## Sr4BiNTe (Cmcm, #63)
r²SCAN shifted to the HSE06 gap+SOC results
refractive index at 589 nm for light polarized along a: 3.07
refractive index n along [010] at λ = 589 nm: 3.08
refractive index n_c at 589 nm: 3.02

## CoHfCl6 (C2/c, #15)
r²SCAN+U+rVV10 shifted to the HSE06 gap results
refractive index n_c at 589 nm: 1.90
refractive index n along [010] at λ = 589 nm: 1.94
n(589 nm) at 3° from the a axis: 1.94

## Ag2Zn(SCN)4 (C2/c, #15)
r²SCAN shifted to the HSE06 gap results
refractive index at 3° from [001] at a wavelength of 589 nm: 1.79
refractive index n along [010] at λ = 589 nm: 1.98
refractive index at 589 nm nearly parallel to a*: 2.18

## Li2CeYF8 (I-4, #82)
r²SCAN+U shifted to the HSE06 gap results
n_⊥c (λ = 589 nm): 1.47
refractive index n_c at 589 nm: 1.49